r2SCAN+U run on MoZnSr2O6 [P2_1/c, monoclinic] finished: net magnetization = 0.00 μB/atom
r2SCAN run on Mn2AcGeN [Cmcm, orthorhombic] finished: net magnetization = 0.00 μB/atom
r2SCAN+D3 run on CaF2·6H2O [C2, monoclinic] finished: net magnetization = 0.00 μB/atom
r2SCAN run on VPdTe [I-4m2, tetragonal] finished: net magnetization = 0.00 μB/atom
r2SCAN run on K2UTaO6 [Fm-3m] finished: net magnetization = 0.00 μB/atom
HSE06 run on TaRuK2O6 [Fm-3m, cubic] finished: net magnetization = 0.00 μB/atom
r2SCAN+U run on MoMn2O5 [I4_1/amd, tetragonal] finished: net magnetization = 0.00 μB/atom
r2SCAN run on CaTaO3 [Pnma] finished: net magnetization = 0.00 μB/atom
r2SCAN run on tetragonal Mn2PtGa [I-4m2] finished: net magnetization = 0.03 μB/atom
r2SCAN+rVV10 run on Zr2Sc3K3O10 [Cmcm, orthorhombic] finished: net magnetization = 0.00 μB/atom
r2SCAN+rVV10 run on SnIn2AuP3 [P3m1, trigonal] finished: net magnetization = 0.00 μB/atom
r2SCAN run on FeMnTa4B4 [P4/mnc, tetragonal] finished: net magnetization = 0.00 μB/atom
r2SCAN+D4 run on demicheleite-(Cl) (bismuth sulfide chloride) finished: net magnetization = 0.00 μB/atom
r2SCAN run on NaKGeB3 [R-3m, rhombohedral] finished: net magnetization = 0.00 μB/atom
r2SCAN+rVV10 run on delafossite ScAgO2 finished: net magnetization = 0.00 μB/atom
PBE run on Ga2Zn3Te2O12 [C2, monoclinic] finished: net magnetization = 0.00 μB/atom
PBE run on Ru4GdSi4 [P4/nmm, tetragonal] finished: net magnetization = 0.00 μB/atom
r2SCAN+rVV10 run on CsHgBrCl2 [P4/mbm] finished: net magnetization = 0.00 μB/atom
PBE run on Mn6Nb6Ge [R-3m, rhombohedral] finished: net magnetization = 0.00 μB/atom
r2SCAN run on Ni3V2Si [R-3m, rhombohedral] finished: net magnetization = 0.00 μB/atom
r2SCAN+rVV10 run on Cu2MgSiS4 [Pmn21] finished: net magnetization = 0.00 μB/atom
r2SCAN run on CdLiP [Pnma, orthorhombic] finished: net magnetization = 0.00 μB/atom
r2SCAN run on AgNaCsF6 [P4/nmm, tetragonal] (remark: the magnetic order is undecided) finished: net magnetization = 0.00 μB/atom
r2SCAN run on VFeMnTe3 [R3m, rhombohedral] finished: net magnetization = 0.00 μB/atom
r2SCAN run on Rh3Ti3As2Te [Imm2, orthorhombic] finished: net magnetization = 0.11 μB/atom
r2SCAN run on LiAlC2O6 [R-3, rhombohedral] finished: net magnetization = 0.00 μB/atom
r2SCAN+rVV10 run on Co2ScP [Fm-3m, cubic] finished: net magnetization = 0.50 μB/atom
PBE run on AuLu3N [Pm-3m, cubic] finished: net magnetization = 0.19 μB/atom
r2SCAN+U run on Mn3ZnO4 [P-43m, cubic] finished: net magnetization = 0.00 μB/atom
PBE run on Li6KSbO6 [R-3m, rhombohedral] finished: net magnetization = 0.00 μB/atom
r2SCAN+rVV10 run on Zn2YNaSe4 [R-3m, rhombohedral] finished: net magnetization = 0.00 μB/atom
PBE run on CuNa2F4 [P2_1/c, monoclinic] finished: net magnetization = 0.00 μB/atom